First-principles data

formula, symmetry, theory, formation energy [eV atom⁻¹]
Sr2AgAs2, C2/m, r2SCAN+rVV10, -0.98